Computed values

compound & symmetry & case & theory & ΔH_f [eV atom⁻¹] \\
\hline
AlGe8P & Imm2 & - & B3LYP & -0.1 \\
Ba3CdCo2O6 & Pnma & - & r²SCAN+U & -2.1 \\
Bi4Ga4In8O21 & Cm & - & DFT (r2SCAN) & -1.7 \\
orthorhombic copper niobate & - & - & r²SCAN+U & -2.5 \\
As2CaRh2 & I4/mmm & - & revTPSS & -0.7 \\
Bi2Mo3 & I4/mmm & - & DFT (r2SCAN) & 0.2 \\
BeS2 & P-421m & - & hybrid DFT (HSE06) & -0.7 \\
F5Rb2Ti & P4/mmm & - & r²SCAN+rVV10 & -3.4 \\
Bi2CuI7 & P1 & - & r²SCAN+rVV10 & -0.4 \\
ordered Sc0.25Al0.75N & P3m1 & - & DFT (r2SCAN) & -1.6 \\
Ca2CdTe3 & P-3m1 & - & DFT (r2SCAN) & -1.4 \\
HfNO13Sc3Si4 & P2/m & - & DFT (r2SCAN) & -3.3 \\
aluminum & I-43m & ISPIN = 1 & DFT (r2SCAN) & 0.1 \\
Ca4ScN3 & R-3m & - & DFT (r2SCAN) & -1.1 \\
ordered Ge0.875Si0.125 & P-43m & - & DFT (r2SCAN) & 0.0 \\
Fr2O9Si4 & C2/m & - & DFT (r2SCAN) & -2.8 \\
Mn5N5Ni & P4/mmm & - & DFT (PBEsol) & -0.3 \\
STa2 & P4/nmm & - & vdW-DF3-opt2 & -0.6 \\
S10Se5Si4Sn8Te & P1 & - & r²SCAN+rVV10 & -0.5 \\
GeSc2Se2 & P4/nmm & - & DFT (r2SCAN) & -1.5 \\
MnO8Tb2V & I-4m2 & - & DFT (r2SCAN) & -3.0 \\
O8Pt3Zn2 & P4332 & - & hybrid DFT (HSE06) & -0.8 \\
Ge3Ir4LaP9 & R3 & - & DFT (r2SCAN) & -0.8 \\
InNaSb4 & C2/c & - & r²SCAN+rVV10 & -0.2 \\